DFT results

| compound | case | method | remark | C_Q (e²qQ/h) of ¹⁷O [MHz] |
|---|---|---|---|---|
| amorphous InGaZnO4 generated with a cooling rate of 3 K/ps | O atom (bonded to 2 In and 1 Ga at 1.83 to 2.12 Å), defect-free, quenched sample 5 | r²SCAN with semicore states | such values missed their lab check; a learned potential made the glass | 3.90 |